Computed values

crystal, case, functional, result
gaseous toluene, -, ωB97M-V//ωB97X-D3(BJ), C 2p character of the vertically ionized orbital 94 %; H 1s character of the vertically ionized orbital 4 %; r.m.s. radius of the orbital that loses an electron on vertical ionisation 1.9 Å
gaseous RhCp(C2Me2)(CO), name: (2-butyne)(carbonyl)(cyclopentadienyl)rhodium, ωB97M-V//ωB97X-D3(BJ), C 2p character of the vertically ionized orbital 64 %; Rh 4d character of the vertically ionized orbital 26 %; O 2p character of the vertically ionized orbital 6 %; r.m.s. radius of the orbital that loses an electron on vertical ionisation 2.2 Å